First-principles data

Formula & Symmetry & Case & Theory & Remark & Result \\
\hline
HgCd4S5 & R3m & - & PET-OMat-S (machine-learned potential) & - & E$_{form}$ -0.54 eV per atom \\
Co$_2$Ag$_3$Cu & P2/m & - & PET-OMat-S (machine-learned potential) & - & bulk modulus K 111 GPa \\
cubic double perovskite Ba$_2$CaOsO$_6$ & - & - & DFT-LDA & - & magnetic moment 0.11 μ_B/atom \\
Na$_2$PdC$_2$ & P$\bar{3}$m1 & (0001) in-plane biaxial strain of +1.2% & GGA-PBEsol & doubtful & mean high-frequency relative permittivity 7.898; n$_∞$ (orientational average) 2.810 \\
In$_2$Ga$_3$AlAs$_6$ & P3m1 & - & GGA-PBEsol & - & elastic stiffness c44 27.47 GPa; Poisson's ratio (Voigt–Reuss–Hill average) 0.274; empirically estimated Vickers hardness 5.023 GPa; longitudinal sound velocity v$_l$ (polycrystalline) 4.546 km s⁻¹; transverse wave speed c$_T$ in a polycrystalline solid 2.537 km s⁻¹; Debye characteristic temperature from elastic data 289.5 K \\
chalcopyrite AgInSe2 & I-42d & - & PBE+D4 & - & lowest optical phonon frequency at Γ (imaginary shown as negative) 17.41 cm⁻¹ \\
LuNbO4 & P2/c & -0.75% biaxial strain in the (001) plane & GGA-PBEsol & - & calculated band gap 3.35 eV \\
Ba$_2$BiTaS$_6$ & Fm$\bar{3}$m & under an applied pressure of 4 GPa & GGA-PBEsol & - & cell parameter a 9.963 angstrom; mass per unit volume 5.755 g cm⁻³; mean NN distance 2.628 angstrom; minimum first-shell coordination distance d$_{min}$ of S 2.374 angstrom; longest S bond length in the first coordination shell 2.607 angstrom; ΔV/V$_0$ -5.044 % \\
Sr$_2$TiSnO$_6$ & Fm$\bar{3}$m & - & GGA-PBE & - & calculated minimum direct band gap 3.204 eV \\
In2PAs & P-4m2 & at 2 GPa & GGA-PBEsol & without LO-TO splitting & ω$_{max}$(Γ) 312 cm⁻¹ \\
defect chalcopyrite CdGa$_2$Te$_4$ & - & +2% biaxial strain in (100), no Poisson relaxation & HSE06@PBE & - & calculated band gap 1.72 eV \\
TaWZr$_2$Si$_4$ & Pmmm & under an applied pressure of 2.5 GPa & GGA-PBEsol & - & cell parameter a 3.630 angstrom; unit cell dimension b 4.607 angstrom; c-axis length 7.570 angstrom; mass per unit volume 8.650 g cm⁻³; mean NN distance 2.593 angstrom; mean W-site bond distance (CN = 4) 2.554 angstrom \\
W3ZrS4Se4 & P-6m2 & - & GGA-PBEsol & - & DOS within ~0.4 eV of E$_F$ 0.236 states/eV per atom \\
aluminum chloride & - & freestanding sheet, in-plane strain: +2%, biaxial & GLLB-SC & doubtful & orientationally averaged effective hole mass (harmonic average) 2.490 m_0 \\
AlNbSe2Te2 & P-6m2 & - & r²SCAN & - & DOS within ~0.2 eV of E$_F$ 1.072 states/eV per atom \\
Pb4SSeTe2 & Pmm2 & -0.8% biaxial strain in the (010) plane & r²SCAN & - & longest Se bond length in the first coordination shell 3.186 angstrom \\
GeSi$_4$C$_7$ & P$\bar{6}$ & - & PBE+D3 & doubtful: the gap is so narrow that the bands may be inverted & orientationally averaged effective hole mass (harmonic average) 0.116 m_0 \\
Sr2AlTaO6 & C2/m & -1.5% uniaxial strain along [010] & GGA-PBEsol & - & cell parameter a 9.572 angstrom; unit cell dimension b 5.422 angstrom; c-axis length 5.527 angstrom; mass per unit volume 6.797 g cm⁻³; mean NN distance 2.061 angstrom; minimum first-shell coordination distance d$_{min}$ of Ta 1.975 angstrom \\
CaMg$_2$PBi & P3m1 & (11$\bar{2}$0) in-plane biaxial strain of +2.4% & GGA-PBE & - & orientationally averaged effective hole mass (harmonic average) 0.193 m_0 \\
W$_3$MoSe$_2$Te$_6$ & Pm & - & DFT-LDA & - & DOS within ~0.4 eV of E$_F$ 0.296 states/eV per atom \\
ordered WSe$_{0.5}$Te$_{1.5}$ & P2$_1$/m & - & r2SCAN+D3(BJ) & - & mean W-site bond distance (CN = 8) 2.742 angstrom \\
PbCdSSe & R3m & - & rev-vdW-DF2 & - & lowest optical phonon frequency at Γ (imaginary shown as negative) 59.75 cm⁻¹ \\
PbPd$_3$S$_4$ & Pmmm & - & DFT-LDA & - & cell parameter a 3.441 angstrom; unit cell dimension b 3.620 angstrom; c-axis length 13.07 angstrom; mass per unit volume 6.676 g cm⁻³; mean NN distance 2.348 angstrom \\
InGaNAs & P3m1 & (11$\bar{2}$0) in-plane biaxial strain of +1% & r²SCAN & - & calculated band gap 0.00 eV \\